transition-state theory on ωB97M-V//r²SCAN+rVV10 predicts that dicarbonyl(methylcyclopentadienyl)(nitrosyl)molybdenum adsorbed on a full inhibitor layer of acetic acid (bound by AcOH + NH2* → C2H3O2* + NH3; 4.3 per nm²), less one molecule per cell, on a-Si$_3$N$_4$ with 4.3 NH$_2$/nm² and 4.3 NH/nm² (cell footprint 1.16 nm²) (remark: not checked against measurements; one patch of a glass that a learned potential made; the slab has a lower form; with estimated vibrations) has a Arrhenius activation energy of molecular desorption (250 °C) of 0.86 eV, a log10 of the rate constant of molecular desorption in s⁻¹ (150 °C) of 7.7, a log10 of the rate constant of molecular desorption in s⁻¹ (250 °C) of 9.6 and a log10 of the rate constant of molecular desorption in s⁻¹ (350 °C) of 10.9. transition-state theory on optB88-vdW//r²SCAN+rVV10 predicts that bis(ethylcyclopentadienyl)ruthenium adsorbed on a full inhibitor layer of butyl(dimethylamino)dimethylsilane (bound by SiMe2(nBu)(NMe2) + H* → SiC6H15* + C2H7N; 0.7 per nm²) on methylated amorphous SiO2 (a model of SiOCH), with 2.8 Si-CH3 and 1.4 OH per nm² (1.45 nm² cell) (remark: not checked against measurements; one patch of a glass that a learned potential made; the slab may have a lower form; with estimated vibrations) has a Arrhenius activation energy of molecular desorption (250 °C) of 0.79 eV, a log10 of the rate constant of molecular desorption in s⁻¹ (150 °C) of 8.9, a log10 of the rate constant of molecular desorption in s⁻¹ (250 °C) of 10.7 and a log10 of the rate constant of molecular desorption in s⁻¹ (350 °C) of 11.9.